Simulation summary

MgNiPdGa (F-43m) | r²SCAN | interband ε2 (3 eV) 7.3 | interband ε2 (5 eV) 7.0
MgZn2Al (Cmcm) | r²SCAN | interband ε2 (0.5 eV) 30 | interband ε2 (0.75 eV) 55 | interband ε2 (1 eV) 59 | interband ε2 (1.25 eV) 71 | interband ε2 (1.5 eV) 55 | interband ε2 (2 eV) 42
CaLa2MgRu (No. 123) | r²SCAN | interband ε2 (0.5 eV) 70 | interband ε2 (0.75 eV) 51 | interband ε2 (1 eV) 36 | interband ε2 (1.25 eV) 27 | interband ε2 (1.5 eV) 19 | interband ε2 (2 eV) 12
Ba2ZnBi3 (Pmm2) | r²SCAN+rVV10 | interband ε2 (0.5 eV) 8.8 | interband ε2 (0.75 eV) 12 | interband ε2 (1 eV) 18 | interband ε2 (1.25 eV) 16 | interband ε2 (1.5 eV) 19 | interband ε2 (2 eV) 14
ScCoNi2C (No. 123) | r²SCAN | interband ε2 (0.5 eV) 30 | interband ε2 (0.75 eV) 23 | interband ε2 (1 eV) 22 | interband ε2 (1.25 eV) 21 | interband ε2 (1.5 eV) 18 | interband ε2 (2 eV) 15
RuPtGaAl (No. 216) | r²SCAN | interband ε2 (0.5 eV) 19 | interband ε2 (0.75 eV) 26 | interband ε2 (1 eV) 24 | interband ε2 (1.25 eV) 22 | interband ε2 (1.5 eV) 18 | interband ε2 (2 eV) 15
TiFe6Ge (No. 123) | r²SCAN | interband ε2 (3 eV) 19 | interband ε2 (5 eV) 8.1
Ca2Pd2Sn3 (No. 12) | r²SCAN | interband ε2 (0.5 eV) 45 | interband ε2 (0.75 eV) 38 | interband ε2 (1 eV) 25 | interband ε2 (1.25 eV) 21 | interband ε2 (1.5 eV) 21 | interband ε2 (2 eV) 17